First-principles data

* bare (-111) surface of the monoclinic polymorph of HfO2, ordered monolayer of the carboxylic acid C11H5F17O2 (R-COOH → RCOO* + H*, R = 1H,1H,2H,2H-perfluorodecyl, H* on a surface anion), 3.44 molecules per nm², 3 per cell: r2SCAN+rVV10 on rev-vdW-DF2 geometries (remark: this kind of calculation missed its lab check; such changes were mostly too negative) work function shift ΔΦ on coating (vacuum-level step, excluding band bending) -0.47 eV
* clean Au(111) single-crystal surface, ordered monolayer of the thiol C10H5F17S (R-SH → RS* + ½ H2, R = 1H,1H,2H,2H-perfluorodecyl), 3.43 molecules per nm², 1 per cell: BEEF-vdW on rev-vdW-DF2 geometries (remark: this kind of calculation missed its lab check; without the metal adatoms that real thiolates bind; such changes were mostly too negative; without the herringbone reconstruction) change in work function after coating (Δφ) 0.09 eV
* OH-covered (0001) face of α-Al2O3 bearing 15.3 bridging OH groups per square nanometre, ordered monolayer of the aminosilane C6H17NSi (O-H* + R-SiMe2(NMe2) → O-SiMe2R* + HNMe2, R = ethyl), 3.41 molecules per nm², 2 per cell: optB88-vdW on rev-vdW-DF2 geometries (remark: this kind of calculation missed its lab check; such changes were mostly too negative) work function shift ΔΦ on coating (vacuum-level step, excluding band bending) 0.51 eV
* clean W(110) single-crystal surface, ordered monolayer of the phosphonic acid C4H11O3P (R-PO(OH)2 → RPO3H* + ½ H2, R = butyl), 4.04 molecules per nm², 2 per cell: r2SCAN+rVV10 on rev-vdW-DF2 geometries (remark: this kind of calculation missed its lab check; such changes were mostly too negative) change in work function after coating (Δφ) -3.09 eV
* α-cristobalite SiO2(101) with 4.9 Q³ silanols per nm², ordered monolayer of the silanetriol C6H8O3Si (O-H* + R-Si(OH)3 → O-Si(OH)2R* + H2O, R = phenyl), 4.9 molecules per nm², 2 per cell: BEEF-vdW on rev-vdW-DF2 geometries (remark: this kind of calculation missed its lab check; such changes were mostly too negative; the silanes aren't cross-linked; includes a rearrangement of the surface) work function shift ΔΦ on coating (vacuum-level step, excluding band bending) -0.58 eV
* clean Cu(100) single-crystal surface, ordered monolayer of the carboxylic acid C11H5F17O2 (R-COOH → RCOO* + ½ H2, R = 1H,1H,2H,2H-perfluorodecyl), 2.63 molecules per nm², 1 per cell: rev-vdW-DF2 (remark: this kind of calculation missed its lab check; such changes were mostly too negative) change in work function after coating (Δφ) 0.48 eV
* bare Co(0001), ordered monolayer of the phosphonic acid C8H19O3P (R-PO(OH)2 → RPO3H* + ½ H2, R = octyl), 4.76 molecules per nm², 1 per cell: r2SCAN+rVV10 on rev-vdW-DF2 geometries (remark: this kind of calculation missed its lab check; such changes were mostly too negative) change in work function after coating (Δφ) -1.73 eV
* bare Ru(0001), ordered monolayer of the thiol C11H24S (R-SH → RS* + ½ H2, R = undecyl), 5.29 molecules per nm², 1 per cell: r2SCAN+rVV10 on rev-vdW-DF2 geometries (remark: this kind of calculation missed its lab check; such changes were mostly too negative) change in work function after coating (Δφ) -2.47 eV